Calculated properties

| Compound | Symmetry | System | Functional | Remark | Result |
|---|---|---|---|---|---|
| BaCo2O6 | P-31m | - | mBEEF | - | N(E) within ~0.4 eV of EF 0.384 states/eV per atom; electron spin polarization in an energy window around EF -96.33 %; maximum spin magnetic moment on a single atom 0.879 μB |
| In2SnS5 | P1 | - | HISS | - | computed smallest direct gap 3.078 eV; mh* (harmonic average over directions) 0.893 m_0 |
| Zr2Mg | I4/mmm | - | PBEsol | - | lowest optical phonon frequency at Γ (imaginary shown as negative) 119.6 cm^-1; phonon contribution to the basal-plane electrical resistivity at room temperature 23.96 μΩ-cm; phonon-limited electrical resistivity ρc at room temperature 35.17 μΩ-cm; dimensionless electron–phonon coupling λel-ph 0.368; electron mean free path λ (300 K) 6.540 nm |
| YRuSi | P-6m2 | - | PET-OMAD-S (machine-learned potential) | - | atomic volume 18.8 Å³ per atom |
| NiCuIn | Amm2 | - | PBEsol | - | N(E) within ~0.2 eV of EF 0.436 states/eV per atom; GH 49.73 GPa; VRH Young's modulus 130.7 GPa; Poisson's ratio (Voigt–Reuss–Hill average) 0.314; longitudinal wave velocity of the polycrystalline aggregate 4.696 km s⁻¹; speed of sound (shear waves, polycrystal) 2.444 km s⁻¹ |
| MgCuZn3O5 | Imm2 | - | SevenNet-l3i5 (machine-learned potential) | - | bulk modulus K 122 GPa |
| Si2CSn | Fmm2 | +1.5% biaxial strain in the (010) plane | HSE06 | - | atomic volume 18.9 Å³ per atom |
| SnGeSi4 | P3m1 | - | GFN1-xTB (tight binding) | - | atomic volume 23.9 Å³ per atom |
| SrTiF5 | C2/c | at 6 GPa | r²SCANh | - | magnetic moment per atom 0.14 μ_B/atom |
| B2Si3GeP2 | C2 | - | MACE-MPA-0 (machine-learned potential) | - | ΔHf -0.08 eV atom⁻¹ |
| TiTa2W3 | P4/mmm | - | EAM (force field) | - | GH 100.9 GPa; VRH Young's modulus 263.7 GPa; second-order elastic constant C11 332.0 GPa; second-order elastic constant C12 177.4 GPa; second-order elastic constant C13 174.8 GPa; second-order elastic constant C33 325.3 GPa |
| K2TiH6 | P-62m | - | PBEsol | - | Debye temperature derived from elastic moduli 515.4 K |
| Ag2BiAsO6 | C2 | -1.2% uniaxial strain along [100] | HSE06 | - | atomic volume 13.8 Å³ per atom |
| Sr2CaGaN3 | P4/mmm | - | rev-vdW-DF2 | without LO-TO splitting | ω_max(Γ) 781 cm^-1 |
| MgCd2Be2Te5 | I-4m2 | - | PBEsol | - | mh* (harmonic average over directions) 0.288 m_0; GH 18.61 GPa; VRH Young's modulus 49.25 GPa; second-order elastic constant C11 75.52 GPa; second-order elastic constant C12 23.09 GPa |
| Ta2P3 | P-6m2 | - | r²SCAN+SOC | - | N(E) within ~0.2 eV of EF 0.600 states/eV per atom |